1. La3Pd8Ag (R3m): DFT (r2SCAN) shear modulus 33.3 GPa, Young's modulus 90.7 GPa, Poisson ratio 0.36, density 9.87 g/cm³, hydrostatic bulk modulus 109 GPa, universal anisotropy index 0.53
2. NaGaHfCl6 (P-31c): r2SCAN+SOC valence spin splitting 0.00 meV, valence spin splitting coefficient α 0.00 eV Å, conduction spin splitting 0.00 meV, conduction spin splitting coefficient α 0.00 eV Å
3. PdPtSi (Pnma): DFT (r2SCAN) absorption of a small sphere in water (400 to 700 nm) 15 μm²/μm³, absorption of a small sphere in water (700 to 1350 nm) 4.4 μm²/μm³
4. calcium indate (Pnma, orthorhombic): DFT (r2SCAN) mean Bader charge (Ca) 1.59 e, mean Bader charge (In) 1.91 e, mean Bader charge (O) -1.36 e
5. IrRuNi2 (Cm, monoclinic): DFT (r2SCAN) states at the Fermi level 0.95 per eV per atom
6. ZnEuFrTe3 (Cmcm, orthorhombic): r2SCAN+rVV10 states at Fermi level with spin-orbit coupling 0.60 per eV per atom
7. AlGaZn2La4 (R-3m, rhombohedral): DFT (r2SCAN) unscreened plasma energy of free electrons 2.93 eV, least unscreened plasma energy over polarisations 2.83 eV, lowest plasmon 11.99 eV, plasmonic quality −ε1/ε2 at 633 nm 0.10, sunlight absorbed by an opaque piece 39 %, daylight through a 10 nm film 18 %
8. Al2Pd4Sr3 (C2/m, monoclinic): DFT (r2SCAN) interband ε2 (0.5 eV) 76, interband ε2 (0.75 eV) 51, interband ε2 (1 eV) 31, interband ε2 (1.25 eV) 17, interband ε2 (1.5 eV) 11, interband ε2 (2 eV) 6.8
9. TiPbAg2F8 (P2/m, monoclinic): DFT (r2SCAN) nearest neighbours (Ti–F) 1.86 Å, nearest neighbours (Ag–F) 2.36 Å, nearest neighbours (Pb–F) 2.45 Å
10. ZnBa2F6 (P2_1/c, monoclinic): DFT (r2SCAN) formation energy -3.63 eV per atom
11. Ru7Ra2O18 (P-1, triclinic): DFT (r2SCAN) field gradient Vzz (Ra) 9.46 ×10²¹ V/m², field gradient's asymmetry (Ra) 0.93
12. Pd3NiTiZr2As4 (Pm, monoclinic): DFT (r2SCAN) resistivity times mean free path along worst axis 134 ×10⁻¹⁶ Ω m²